Simulation summary

HSE06 ΔSCF on r²SCAN+rVV10 geometries run on hydroxyl-terminated monoclinic ZrO₂ (1̄11) (terminal OH: 2.3 nm⁻², bridging OH: 2.3 nm⁻², H₂O: 2.3 nm⁻²), C atom (in C2H6In; bonded to 3 H and In; one of 2 alike) of the adsorbed product of the step O-H* + InMe3 → O-InMe2* + CH4, adsorbate coverage of 0.75 per nm² (remark: not checked against measurements; the product may have lower forms) finished: C 1s XPS chemical shift vs. gas-phase In(CH3)3 (C bonded to 3 H and In) = -0.58 eV
HSE06 ΔSCF on r²SCAN+rVV10 geometries run on surface-hydroxylated anatase TiO₂(001) (4.7 OH_t/nm²), C atom (in C4H13N2Si; bonded to 3 H and N; 2.2 Å above the adsorbate-free surface's top heavy atom) of the adsorbed product of the step O-H* + SiH(NMe2)3 → O-SiH(NMe2)2* + HNMe2, adsorbate coverage of 0.78 per nm² (remark: not checked against measurements; the real surface's full reconstruction is left out; the product may have lower forms) finished: ΔEB(C 1s) relative to gas-phase 3DMAS (C bound to 3 H and N) = -0.36 eV
HSE06 ΔSCF on r²SCAN+rVV10 geometries run on bare β-Si3N4(10-10), C atom (in a molecule with no bond to the surface; bonded to 3 H and Ga; C-Ga 1.92 Å) of intact adsorbed GaMe3, coverage 0.76 per nm² (remark: not checked against measurements; partly dissociated, with a bond stretched by over 18%; at best metastable, as a reacted form is lower; less sure, as electrons probably drifted into a level that the hole pulls down; a charge-transfer final state, so the main line may lie higher) finished: C 1s core-level shift relative to C bonded to 3 H and Ga in gas-phase GaMe3 = 2.43 eV
r²SCAN ΔSCF on r²SCAN+rVV10 geometries run on dried a-SiO₂ with strained, exposed Si atoms and 1.4 free OH groups per nm², C atom (bonded to 3 H and C; one of 3 alike) of intact adsorbed (2,4-dimethylpentadienyl)(ethylcyclopentadienyl)ruthenium, adsorbate coverage of 0.69 per nm² (remark: not checked against measurements; one small patch, and a learned potential made the glass; the surface is metastable, as it has a lower form) finished: core-level C 1s binding-energy shift (relative to C bonded to 3 H and C in gaseous Ru(EtCp)(dmpd), C-C 1.50 Å) = 1.06 eV, initial-state part of the C 1s shift (relative to C bonded to 3 H and C in gaseous Ru(EtCp)(dmpd), C-C 1.50 Å) = 1.88 eV, final-state (screening) part of the C 1s shift (relative to C bonded to 3 H and C in gaseous Ru(EtCp)(dmpd), C-C 1.50 Å) = -0.82 eV
r²SCAN ΔSCF on r²SCAN+rVV10 geometries run on fluorinated monoclinic HfO2(-111), with 18.3 F per nm², C atom (bonded to 3 H and Al; one of 2 alike) of intact adsorbed AlMe3, coverage 0.76 per nm² (remark: not checked against measurements; the surface is metastable, as it has a lower form; partly dissociated, with a bond stretched by over 18%; at best metastable, as a reacted form is lower; a bond of the surface opens) finished: C 1s core-level shift with respect to C bound to 3 H and Al in gaseous TMA = 0.20 eV, C 1s XPS binding energy shift due to initial-state effects, relative to C attached to 3 H and Al in trimethylaluminum (TMA) vapor = 1.06 eV, ΔEFS(C 1s) vs. C(3 H, Al) in AlMe3(g) = -0.86 eV
PBEsol ΔSCF on r²SCAN+rVV10 geometries run on a-Al₂O₃ (7.2 OH/nm²), C atom (bonded to 3 H and N; one of 6 alike) of intact adsorbed SiH(NMe2)3, adsorbate coverage of 0.90 per nm² (remark: not checked against measurements; one small patch, and a learned potential made the glass; the surface is metastable, as it has a lower form) finished: ΔEB(C 1s) relative to gas-phase 3DMAS (C bound to 3 H and N) = 0.11 eV
r²SCAN ΔSCF on r²SCAN+rVV10 geometries run on ZnO(0001) (wurtzite, hydroxylated, 5.6 bridging OH/nm²), C atom (in C6H15InN; bonded to 3 H and In) of the adsorbed product of the step O-H* + InMe2(dmp) → O-InMe(dmp)* + CH4 (dmp = 3-dimethylaminopropyl), adsorbate coverage of 0.92 per nm² (remark: not checked against measurements; the slab has an unscreened polarization field; the product may have lower forms) finished: core-level C 1s binding-energy shift (relative to C bonded to 3 H and In in gaseous InMe2(dmp)) = -1.55 eV, initial-state part of the C 1s shift (relative to C bonded to 3 H and In in gaseous InMe2(dmp)) = -0.51 eV, final-state (screening) part of the C 1s shift (relative to C bonded to 3 H and In in gaseous InMe2(dmp)) = -1.04 eV
r²SCAN ΔSCF on r²SCAN+rVV10 geometries run on TaN(100) (cubic, clean, distorted), C atom (bonded to H and 2 C, and to Ta of the surface; C-C 1.45 to 1.46 Å, C-surface Ta 2.36 Å; one of 2 alike) of intact adsorbed CoCp2, adsorbate coverage of 0.65 per nm² (remark: not checked against measurements; the thin slab distorts; the surface is metastable, as it has a lower form; partly dissociated, with a bond stretched by over 18%; the slab is probably too thin, so it may be 0.4 eV off) finished: shift in C 1s core ionisation energy (binding energy plus adsorbate-free surface work function) relative to carbon attached to 4 H in CH₄ gas = -3.49 eV, initial-state C 1s binding energy shift (vs. C bound to 4 H in gaseous CH₄, work function of the adsorbate-free surface added) = 0.37 eV, final-state (FS) term of the C 1s CLS (ref. C bound to 4 H in CH₄ gas, adsorbate-free surface WF added) = -3.86 eV
r²SCAN ΔSCF on r²SCAN+rVV10 geometries run on adsorbate-free Ru(0001), C atom (bonded to 2 H, N and C) of intact adsorbed HNEtMe, adsorbate coverage of 0.99 per nm² (remark: not checked against measurements) finished: core-level C 1s binding-energy shift (relative to C bonded to 2 H, N and C in gaseous HNEtMe, after adding the adsorbate-free surface's work function) = -0.51 eV, initial-state part of the C 1s shift (relative to C bonded to 2 H, N and C in gaseous HNEtMe, after adding the adsorbate-free surface's work function) = 1.93 eV, final-state (screening) part of the C 1s shift (relative to C bonded to 2 H, N and C in gaseous HNEtMe, after adding the adsorbate-free surface's work function) = -2.44 eV
PBEsol ΔSCF on r²SCAN+rVV10 geometries run on (0001)-oriented AlN with three-quarters of a monolayer of fluorine atoms, referenced to the topmost aluminum layer, C atom (in C2H5; bonded to 2 H and C, and to Al of the surface) of reacted ZnEt2 (split into C2H5Zn (on F) and C2H5 (on Al)), adsorbate coverage of 1.00 per nm² (remark: not checked against measurements; the slab has an unscreened polarization field; other products may be lower) finished: C 1s chemical shift relative to C bonded to 2 H, C and Zn in gas-phase Zn(C2H5)2 = -0.55 eV
r²SCAN ΔSCF on r²SCAN+rVV10 geometries run on adsorbate-free Pt(111), C atom (in CH2O; bonded to 2 H and O, and to Pt of the surface) of the adsorbed product of the step OMe* → H2C=O* + H* (earlier: OMe is adsorbed alone), adsorbate coverage of 0.94 per nm² (remark: not checked against measurements; the program warned about the relaxation's electronic state; the product may have lower forms) finished: core-level C 1s binding-energy shift (relative to C bonded to 3 H and O in gaseous MeOH, after adding the adsorbate-free surface's work function) = -2.18 eV, initial-state part of the C 1s shift (relative to C bonded to 3 H and O in gaseous MeOH, after adding the adsorbate-free surface's work function) = 1.91 eV, final-state (screening) part of the C 1s shift (relative to C bonded to 3 H and O in gaseous MeOH, after adding the adsorbate-free surface's work function) = -4.09 eV
PBEsol ΔSCF on r²SCAN+rVV10 geometries run on adsorbate-free Al(111), C atom (bonded to H, 2 C and Hf; one of 5 alike) of intact adsorbed HfCp(NMe2)3, adsorbate coverage of 0.91 per nm² (remark: not checked against measurements; the hole is probably overscreened in this small cell; a charge-transfer final state, so the main line may lie higher) finished: core-level C 1s binding-energy shift (relative to C bonded to H, 2 C and Hf in gaseous HfCp(NMe2)3, after adding the adsorbate-free surface's work function) = -0.17 eV
r²SCAN ΔSCF on r²SCAN+rVV10 geometries run on Si(100)-(2×1), with one Cl on each dimer atom, C atom (in C4H11O3P; bonded to 3 H and C) of reacted BuPO3H2 (bonded to the surface, from which Cl came loose), coverage 0.42 per nm² (remark: not checked against measurements; other products may be lower) finished: core-level C 1s binding-energy shift (relative to C bonded to 3 H and C in gaseous BuPO3H2) = -0.40 eV, initial-state part of the C 1s shift (relative to C bonded to 3 H and C in gaseous BuPO3H2) = 0.62 eV, final-state (screening) part of the C 1s shift (relative to C bonded to 3 H and C in gaseous BuPO3H2) = -1.02 eV
PBEsol ΔSCF on r²SCAN+rVV10 geometries run on bare Ta(110), C atom (in C3H9Si; bonded to 3 H and Si) of the adsorbed product of the step SiHMe3 → SiMe3* + H*, coverage 0.81 per nm² (remark: not checked against measurements; the product may have lower forms) finished: core-level C 1s binding-energy shift (relative to C bonded to 3 H and Si in gaseous SiHMe3, after adding the adsorbate-free surface's work function) = -1.23 eV
PBEsol ΔSCF on r²SCAN+rVV10 geometries run on clean Cu₂O(111), C atom (in C8H21N2Si; bonded to 3 H and C, and to Cu of the surface) of reacted SiH2(NHtBu)2 (split into C8H21N2Si (on Cu and O) and OH (with O from the slab, with no bond to the surface)), adsorbate coverage of 0.81 per nm² (remark: not checked against measurements; another termination may be more stable; the surface is metastable, as it has a lower form; includes a rearrangement of the slab; other products may be lower) finished: core-level C 1s binding-energy shift (relative to C bonded to 3 H and C in gaseous SiH2(NHtBu)2) = -0.18 eV
PBEsol ΔSCF on HSE06 geometries run on SiO₂ on (112̄0)-oriented SiC (4H polytype), C atom (bonded to 1 H at 1.10 Å and 3 Si at 1.85 to 1.86 Å; bonded to the added H; 0.7 Å into the 4H-SiC from the interface) at a Si vacancy with added 2 H (charge -1; spin moment 1 μB; 2.1 Å into the 4H-SiC from the interface) in a stack (remark: atoms' shifts narrowly missed their lab check; one small model of the interface; the mean of any spin-split line) finished: C 1s chemical shift relative to the same atom in the absence of the defect = -0.62 eV